According to HSE06, a neutral In vacancy in Y3InO (space group P63/mmc) (30-atom cell) has a density of states within about 0.4 eV of the Fermi level of 0.842 states/eV per atom. According to HSE06, Nb4Ru (space group P-1) has a density of states within about 0.4 eV of the Fermi level of 0.599 states/eV per atom. At the HSE06 level, a neutral Al vacancy in NbRh2Al (space group P4/mmm) (32-atom cell) shows a density of states within about 0.4 eV of the Fermi level of 0.527 states/eV per atom. At the HISS level, the neutral point defect v_{Yb} in Yb4Bi3 (space group I-43d) (28-atom cell) shows a density of states within about 0.4 eV of the Fermi level of 0.579 states/eV per atom. According to PBEsol, IrInO4 (space group P21/c) has a density of states within about 0.4 eV of the Fermi level of 0.528 states/eV per atom. At the PBEsol level, a neutral C interstitial in PtCu3Zn4 (space group Pmma) (32-atom cell) shows a density of states within about 0.4 eV of the Fermi level of 0.284 states/eV per atom. According to HSE12, the point defect Cd_{Mo} in beta-molybdenum digermanide (space group I4/mmm) (1 in 9) has a density of states within about 0.4 eV of the Fermi level of 0.193 states/eV per atom. According to PBEsol, the point defect Zn_{Ni} (site 3 of 3) in Co4PtNi3 (space group Pmma) (1 in 12) has a density of states within about 0.4 eV of the Fermi level of 1.156 states/eV per atom, a spin polarisation near the Fermi level of -67.38 %, a net spin moment of the cell of 35.86 μB and a largest spin moment on one atom of 1.750 μB. According to LDA, Ag4AuSnSb2 (space group P-4m2) has a density of states within about 0.4 eV of the Fermi level of 0.358 states/eV per atom. According to HISS, ScCoFeSi2 (space group I-4m2) has a density of states within about 0.4 eV of the Fermi level of 0.293 states/eV per atom. According to LDA, P substituting for B in Ta3B2 (space group P4/mbm) (1 in 12) has a density of states within about 0.4 eV of the Fermi level of 0.260 states/eV per atom. According to HSE06, La3Te2S (space group P-3m1) has a density of states within about 0.4 eV of the Fermi level of 0.516 states/eV per atom. At the PBEsol level, the neutral point defect v_{W} in WAl3 (space group Pmm2) (32-atom cell) shows a density of states within about 0.4 eV of the Fermi level of 0.301 states/eV per atom. At the HSE06 level, the neutral point defect v_{Ge} (site 3 of 3) in La2MnAu3Ge4 (space group P-4m2) (30-atom cell) shows a density of states within about 0.4 eV of the Fermi level of 0.313 states/eV per atom, a spin polarisation near the Fermi level of -2.08 %, a net spin moment of the cell of 13.51 μB and a largest spin moment on one atom of 4.430 μB. According to r²SCAN, the neutral point defect v_{In} in Fe6ZnInN2 (space group Fm-3m) (40-atom cell) has a density of states within about 0.4 eV of the Fermi level of 0.683 states/eV per atom, a spin polarisation near the Fermi level of -66.63 %, a net spin moment of the cell of 55.85 μB and a largest spin moment on one atom of 2.464 μB. According to r2SCAN+SOC, the point defect Ta_{Sc} in ScZrGa4 (space group Imm2) (25% Ta) has a density of states within about 0.4 eV of the Fermi level of 0.290 states/eV per atom. At the HSE06 level, a neutral Sn vacancy (3-fold site) in Ca3Pd2Sn3 (space group P-1) (32-atom cell) shows a density of states within about 0.4 eV of the Fermi level of 0.335 states/eV per atom. According to optB86b-vdW, the neutral point defect Cu_{i} in Cu4TlS3 (space group P4/mmm) (32-atom cell) has a density of states within about 0.4 eV of the Fermi level of 0.425 states/eV per atom. According to PBEsol, the neutral point defect Ga_{i} in Ba2Ga3Al4Ge (space group P-4m2) (40-atom cell) has a density of states within about 0.4 eV of the Fermi level of 0.307 states/eV per atom. According to HSE06, the neutral point defect v_{O} (site 4 of 6) in CuGaSn3O8 (space group Cm) (26-atom cell) has a density of states within about 0.4 eV of the Fermi level of 0.002 states/eV per atom. According to LDA, gamma′-TaCo3 has a density of states within about 0.4 eV of the Fermi level of 1.119 states/eV per atom. At the mBEEF level, Ru5Ge (space group P2/m) shows a density of states within about 0.4 eV of the Fermi level of 1.018 states/eV per atom. According to PBEsol, a neutral Ga-on-As antisite (site 2 of 3) in Ga6Al2N5As3 (space group P1) (32-atom cell) (remark: doubtful: it relaxed to a cell whose proportions differ from the given one's by over 8%) has a density of states within about 0.4 eV of the Fermi level of 0.117 states/eV per atom. According to r²SCAN, the point defect B_{C} (site 1 of 2) in ordered Ge0.5Si5.5C (space group Cm) (1 in 6) has a density of states within about 0.4 eV of the Fermi level of 0.090 states/eV per atom. According to HSE06+D3(BJ), the point defect O_{F} (site 4 of 6) in Ta2AgF12 (space group P-1) (1 in 24) has a density of states within about 0.4 eV of the Fermi level of 0.094 states/eV per atom. According to r²SCAN, Au substituting for Ti in corundum-type Ti2O3 (space group R-3c) (6.25% Au) (remark: doubtful: the average over energy may be far from the value at the Fermi level itself, and can even change the other way) has a density of states within about 0.4 eV of the Fermi level of 0.458 states/eV per atom. At the WC level, the point defect Mn_{Co} in CaCoSi (space group P4/nmm) (1 in 8) shows a density of states within about 0.4 eV of the Fermi level of 0.680 states/eV per atom. At the PBEsol level, TaMo11Ir4 (space group P1) (middle pair) shows a density of states within about 0.4 eV of the Fermi level of 1.023 states/eV per atom and an interaction energy of the pair (negative for attraction) of -0.011 eV. According to rSCAN, Pt substituting for Ag in Au5Ag (space group P-6m2) (1 in 4) (remark: doubtful) has a density of states within about 0.4 eV of the Fermi level of 0.326 states/eV per atom. According to PBEsol+SOC, half-Heusler ErNiSb (space group F-43m) has a density of states within about 0.4 eV of the Fermi level of 1.947 states/eV per atom, a largest spin moment on one atom of 2.493 μB and a largest orbital moment on one atom, in size of 3.246 μB. At the HISS level, Ti3Co2Al3 (space group P-62m) shows a density of states within about 0.4 eV of the Fermi level of 0.216 states/eV per atom. According to SCAN+rVV10, the point defect Br_{Te} in La4SbAs2Te (space group P2/m) (1 in 4) has a density of states within about 0.4 eV of the Fermi level of 0.335 states/eV per atom.